DFT results

According to rev-vdW-DF2, the band of the wag of CH2 bonded to C and Ru (the higher in wavenumber of 2 such; one mode per cell) at the reacting site after the step O-H* + Ru(EtCp)(dmpd) → O-Ru(dmpd)* + EtCpH (dmpd = 2,4-dimethylpentadienyl) on SiO2(101) (α-cristobalite, 4.9 single silanols/nm²) (1.6 nm² cell) (remark: such values missed their lab check in r2SCAN+rVV10; the product may have lower forms) has a harmonic wavenumber of 1029 cm-1.
According to r²SCAN, Mn on Ga's site next to S on N's site in wurtzite GaN in P63mc (charge 0, Cs symmetry, local vibrational mode: the 3rd highest of 3, mainly a stretch of Mn-S, in a phonon gap) (remark: its lab check passed, but had no case like this) has a harmonic wavenumber of 392 cm-1 and a harmonic wavenumber (³⁴S in place of ³²S at the defect's S) of 384 cm-1.
At the PBEsol level, the band of the bend of OH bonded to Si (one mode per cell) at the reacting site after the step O-H* + Hf(NEtMe)4 → O-Hf(NEtMe)3* + HNEtMe on (OH + H)/Si(100)-(2×1) with one pair on every dimer and all pairs oriented alike along the row (1.2 nm² cell) (remark: the product may have lower forms) shows a harmonic wavenumber of 1069 cm-1.
According to rev-vdW-DF2, the band of the bend of OH bonded to Hf (one mode per cell) at the reacting site before the step OH* + MeSO3H → O3SMe* + H2O on hydroxylated monoclinic HfO2(-111) slab carrying 2.3 bridging and 2.3 terminal OH groups per square nanometer (1.3 nm² cell) (remark: such values missed their lab check in r2SCAN+rVV10) has a harmonic wavenumber of 679 cm-1.
At the PBEsol at r2SCAN's lattice level, the O-N pair (O_P–N_P) in indium monophosphide (charge +1, Cs symmetry, local vibrational mode: the 3rd highest of 6, shared by the defect's N and O) (remark: the structure may be metastable in r2SCAN) shows a harmonic wavenumber (64-site cell, one k-point) of 388 cm-1.
At the HSE06 at r2SCAN's lattice level, N on As's site next to Sn on Ga's site in zinc-blende GaAs in F-43m (charge -1, C3v symmetry, local vibrational mode: the only one, 2-fold degenerate) shows a harmonic wavenumber (64-site cell, one k-point) of 606 cm-1.
According to r2SCAN+rVV10, the band of the rock of CH3 bonded to C (the 2nd highest in wavenumber of 4 such; one mode per cell) at the reacting site before the step O-AlMe(OiPr)* + H2O → O-Al(OH)(OiPr)* + CH4 (earlier: AlMe2(OiPr) monomer binds at O-H and loses Me as CH4) on amorphous InGaZnO4 with 6.9 OH per nm² (1.2 nm² cell) (remark: such values missed their lab check in r2SCAN+rVV10; one small patch, and a learned potential made the glass) has a harmonic wavenumber of 1132 cm-1.
At the r2SCAN+rVV10 level, the band of the antisymmetric Si-C stretch of CH3 bonded to Si (mixed with the rock of CH3 bonded to Si; skeletal bend at Si bonded to two C and two N; the higher in wavenumber of 2 such; one mode per cell) at the reacting site after the step N-H* + SiMe2(NMe2)2 → N-SiMe2(NMe2)* + HNMe2 on β-Si3N4(0001) functionalized with NH2 at 6.0/nm² and NH at 6.0/nm² (1.5 nm² cell) (remark: such values missed their lab check in r2SCAN+rVV10; the product may have lower forms) shows a harmonic wavenumber of 782 cm-1 and a harmonic wavenumber with D in place of H of 695 cm-1.
At the rev-vdW-DF2 level, the band of the C-C stretch of CH3 bonded to C (one mode per cell) at the reacting site before the step Et* + H* → C2H6 (earlier: C2H6 dissociates at a bond to H) on pristine Ru(0001) slab (1.0 nm² cell) (remark: such values missed their lab check in r2SCAN+rVV10) shows a harmonic wavenumber of 951 cm-1.
At the RPBE level, the S-B pair (S_Ge–B_Ge) in germanium (at the measured lattice, charge +1, C3v symmetry, local vibrational mode: the 2nd highest of 2) shows a harmonic wavenumber (64-site cell, one k-point) of 300 cm-1.
According to RPBE at r2SCAN's lattice, the Al-Al pair (Al_La–Al_La) in hexagonal lanthanum sesquioxide in P-3m1 (charge 0, Ci but nearly C2h symmetry, local vibrational mode: the 3rd highest of 7) (remark: its lab check passed, but had no case like this) has a harmonic wavenumber of 691 cm-1.
At the HSE06 at r2SCAN's lattice level, the Si-Li pair (Si_Ga–Li_Ga) in beta-gallium sesquioxide in C2/m (charge 0, at a 4-fold site of Ga, C1 symmetry, local vibrational mode: the 3rd highest of 3, mainly a stretch of O-Si) (remark: its lab check passed, but had no case like this; may lie within the host's longitudinal optical band) shows a harmonic wavenumber of 852 cm-1.
At the r2SCAN+rVV10 level, the band of the antisymmetric Pt-C stretch of CH bonded to two C and Pt (mixed with the skeletal bend at CH bonded to two C and Pt; one mode per cell) at the reacting site after the step Pt(MeCp)Me3 → C9H15Pt* + H* (Pt(MeCp)Me3 dissociates at a C-H bond of the ring's methyl) on Ir(111) with fcc-site O at one-quarter-monolayer coverage in a (2×2) arrangement (1.0 nm² cell) (remark: such values missed their lab check in r2SCAN+rVV10; the product may have lower forms) shows a harmonic wavenumber of 301 cm-1 and a harmonic wavenumber with D in place of H of 277 cm-1.
According to RPBE at r2SCAN's lattice, Mg on Hf's site next to N on O's site in HfZrO4 in Pc (polar orthorhombic phase, Hf and Zr in alternate (001) planes, charge +3, at a 3-fold site of O, C1 symmetry, local vibrational mode: the 2nd highest of 3, an asymmetric O-N-O stretch) (remark: its lab check passed, but had no case like this) has a harmonic wavenumber of 1197 cm-1.
At the RPBE at r2SCAN's lattice level, Si on Y's site next to interstitial H in cubic Y2O3 in Ia-3 (charge 0, C3 symmetry, local vibrational mode: the 2nd highest of 4, a bend or wag of H across its bond to Si, 2-fold degenerate) (remark: the structure may be metastable in r2SCAN) shows a harmonic wavenumber of 891 cm-1.